GGA-PBEsol run on Au4 Co1 Ru4 (I4/mmm), -3.6% biaxial strain in the (100) plane finished: D(E) averaged from about 0.2 eV below to about 0.2 eV above E_F = 1.143 states/eV per atom, spin polarization around the Fermi energy = -22.71 %, maximum site-projected spin moment = 1.848 μB, ΔE vs. the undeformed cell = 37.72 meV/atom, avg. in-plane stress (+ = tension) = -10.57 GPa
r2SCAN+D3(BJ) run on Hf3 Te2 (I4/mmm), +2.4% biaxial strain in the (001) plane, other dimensions held finished: D(E) averaged from about 0.2 eV below to about 0.2 eV above E_F = 0.486 states/eV per atom, ΔE vs. the undeformed cell = 19.97 meV/atom, avg. in-plane stress (+ = tension) = 5.003 GPa
optB88-vdW run on Sc3FeGa3Ge2 (P-62m), +2% biaxial strain in the (10-10) plane finished: D(E) averaged from about 0.2 eV below to about 0.2 eV above E_F = 0.354 states/eV per atom
rev-vdW-DF2 run on Ga2 S2 Te1 (R-3m), -3% biaxial strain in the (0001) plane, other dimensions held finished: D(E) averaged from about 0.2 eV below to about 0.2 eV above E_F = 0.264 states/eV per atom, ΔE vs. the undeformed cell = 22.17 meV/atom, avg. in-plane stress (+ = tension) = -5.416 GPa
LDA run on Fe4IrPdSi2 (P-4m2) (remark: doubtful: it relaxed to a cell whose proportions differ from the given one's by over 8%) finished: D(E) averaged from about 0.2 eV below to about 0.2 eV above E_F = 0.729 states/eV per atom, spin polarization around the Fermi energy = -44.28 %, maximum site-projected spin moment = 2.563 μB, magnetocrystalline anisotropy energy (MAE, easy axis positive) = -0.164 meV/atom, uniaxial magnetocrystalline anisotropy constant K_u (positive for easy axis) = -2.261 MJ/m³, m_L (most magnetic element) = 0.054 μB
SCAN run on FeCoNi2B4 (Pm) finished: D(E) averaged from about 0.2 eV below to about 0.2 eV above E_F = 0.394 states/eV per atom
r2SCAN+D3(BJ) run on Hf2 Se6 Ta1 (R-3), +0.8% biaxial strain in the (0001) plane finished: D(E) averaged from about 0.2 eV below to about 0.2 eV above E_F = 0.426 states/eV per atom, ΔE vs. the undeformed cell = 1.426 meV/atom, avg. in-plane stress (+ = tension) = 1.218 GPa
r²SCAN run on Ge7 Y3 (Cmmm), +1.2% biaxial strain in the (001) plane finished: D(E) averaged from about 0.2 eV below to about 0.2 eV above E_F = 0.366 states/eV per atom, ΔE vs. the undeformed cell = 2.468 meV/atom, avg. in-plane stress (+ = tension) = 1.569 GPa
HSE run on Ni3In2Te2 (C2/m), +1.5% biaxial strain in the (100) plane finished: D(E) averaged from about 0.2 eV below to about 0.2 eV above E_F = 0.318 states/eV per atom
LAK run on MoSi2-type Ti2Pd (I4/mmm), +0.5% uniaxial strain along [001] finished: D(E) averaged from about 0.2 eV below to about 0.2 eV above E_F = 0.591 states/eV per atom, Fermi velocity averaged over the Fermi surface = 4.518 10⁵ m/s
r²SCAN run on In2 O2 Te1 (I4/mmm) finished: D(E) averaged from about 0.2 eV below to about 0.2 eV above E_F = 0.184 states/eV per atom
r²SCAN run on AuSi4Sb2 (C2/m), -1% biaxial strain in the (001) plane finished: D(E) averaged from about 0.2 eV below to about 0.2 eV above E_F = 0.271 states/eV per atom, ΔE vs. the undeformed cell = 2.278 meV/atom, avg. in-plane stress (+ = tension) = -1.697 GPa
OFR2 run on Au2GaSn2 (Cmc21), +2.4% uniaxial strain along [010] finished: D(E) averaged from about 0.2 eV below to about 0.2 eV above E_F = 0.259 states/eV per atom
OFR2 run on Br3 Rb1 Ti1 (P6_3/mmc), -1.6% biaxial strain in the (11-20) plane finished: D(E) averaged from about 0.2 eV below to about 0.2 eV above E_F = 0.467 states/eV per atom
GGA-PBEsol run on PdCo3GeSi3 (R3) finished: D(E) averaged from about 0.2 eV below to about 0.2 eV above E_F = 0.438 states/eV per atom
TASK run on Al1 Ba2 Ir1 (R3m) finished: D(E) averaged from about 0.2 eV below to about 0.2 eV above E_F = 0.905 states/eV per atom, Fermi velocity averaged over the Fermi surface = 2.960 10⁵ m/s
r²SCAN run on C3 Hf2 Mo2 (R3m) finished: D(E) averaged from about 0.2 eV below to about 0.2 eV above E_F = 0.437 states/eV per atom
LDA run on Cu1 Sr1 (P6_3/mmc) finished: D(E) averaged from about 0.2 eV below to about 0.2 eV above E_F = 0.578 states/eV per atom
GGA-PBEsol run on Al1 La1 Zn3 (I4mm) finished: D(E) averaged from about 0.2 eV below to about 0.2 eV above E_F = 0.441 states/eV per atom
r2SCAN+rVV10 run on SnZrS2Se2 (C2/m) finished: D(E) averaged from about 0.2 eV below to about 0.2 eV above E_F = 0.133 states/eV per atom
LDA run on Al4 Co1 Pt1 Rh2 (R-3m), +2% biaxial strain in the (0001) plane finished: D(E) averaged from about 0.2 eV below to about 0.2 eV above E_F = 0.603 states/eV per atom, spin polarization around the Fermi energy = 9.84 %, maximum site-projected spin moment = 0.494 μB
HSE run on Nb1 Sc6 Zr1 (Pmm2) finished: D(E) averaged from about 0.2 eV below to about 0.2 eV above E_F = 0.904 states/eV per atom
TASK run on B1 Mn2 (I4/mcm), at 8 GPa finished: D(E) averaged from about 0.2 eV below to about 0.2 eV above E_F = 0.723 states/eV per atom
rev-vdW-DF2 run on ScNi2Pt2Au (Imm2), +2.4% biaxial strain in the (001) plane finished: D(E) averaged from about 0.2 eV below to about 0.2 eV above E_F = 0.857 states/eV per atom